DFT results

cubic Mg23Sr6 in Fm-3m / fully quasi-harmonic phonons in HSE06 (with r²SCAN's k-mesh correction) / α_V/3 (300 K, full QHA, HSE06): 24.6 ×10⁻⁶ K⁻¹
tetragonal BeZnSe2 in I-42d / fully quasi-harmonic phonons in HSE06 (with r²SCAN's k-mesh correction) / α_V/3 (300 K, full QHA, HSE06): 8.2 ×10⁻⁶ K⁻¹
CaTi2O5 in Pmmn / fully quasi-harmonic phonons in HSE06 (with r²SCAN's k-mesh correction) / α_V/3 (300 K, full QHA, HSE06): 10.7 ×10⁻⁶ K⁻¹
orthorhombic CuSrNa in Cmcm / fully quasi-harmonic phonons in HSE06 (with r²SCAN's k-mesh correction) / α_V/3 (300 K, full QHA, HSE06): 39.1 ×10⁻⁶ K⁻¹